First-principles data

| compound | space group | system | method | high-frequency dielectric constant used as input to AMSET |
|---|---|---|---|---|
| monoclinic ordered Ge0.5Si0.5O2 | P2/c | temperature: 300, bands: hse06, carriers: electrons, doping: 19 | perturbation theory (r²SCAN) | 3.7 |
| orthorhombic CuHfInS3 | Cmcm | temperature: 900, bands: hse06, carriers: electrons, doping: 19 | perturbation theory (r²SCAN) | 10.2 |